Calculated properties

Within HSE06, a bismuth-for-tin substitution in Cd1 Ga2 O6 Sn1 (space group C2/c) (sublattice concentration 1/4) (remark: doubtful: it includes the strain energy of another functional's geometry) is found to have a ΔE_sub of 2.88 eV.

A tungsten-for-molybdenum substitution (next to 2 Mo and 6 Ta) in Mo3 Ta5 (space group Pmm2) (sublattice concentration 1/12) was studied in optB88-vdW (remark: doubtful: it includes the strain energy of another functional's geometry), where its ΔE_sub equals 0.18 eV.

Cu1 Ga1 Hg2 Te4 (space group I-42m) was studied in PBEsol, where its formation energy per atom equals -0.18 eV atom⁻¹.

Within r2SCAN+D3(BJ), neutral copper at an interstitial site in Al1 As6 Ga6 P1 (space group R3m) (42-site supercell) (remark: doubtful) is found to have a cell spin magnetic moment of 0.228 Bohr magnetons and a largest single-site spin moment (m_max) of 0.028 Bohr magnetons.

The (010) face of ordered AgCl0.5Br0.5 (space group Fmm2) (thickness t = 11.8 Å) was studied in PBEsol+D3(BJ) (remark: doubtful: it includes the strain energy of another functional's geometry), where its E_surf equals 0.18 J/m^2.

Within rev-vdW-DF2, Mo10 Ta2 Ti1 W3 (space group Pmmm) (remark: doubtful: it includes the strain energy of another functional's geometry) is found to have a formation energy per atom of -0.11 eV atom⁻¹.

The (11-20) face of Co1 Ir1 La1 O6 (space group P312) (thickness t = 10.1 Å) was studied in PBEsol, where its work function equals 5.76 eV.

Within HSE06, Bi substituting for S in Sr2Fe3O3S2 (space group Pbam) (1 in 8) is found to have a ΔE_sub of 4.12 eV.